Computed values

| compound | space group | method | E_f [eV/atom] |
|---|---|---|---|
| nickel copper boride Ni5CuB6 | Amm2, orthorhombic | r2SCAN meta-GGA | -0.1 |